Q: What does PET-MAD-S 1.6+D3(BJ) (machine-learned potential) give for Ga2TeS [R3m]?
A: The elastic modulus C$_{44}$ is 10.59 GPa and the ν (Hill average) is 0.251.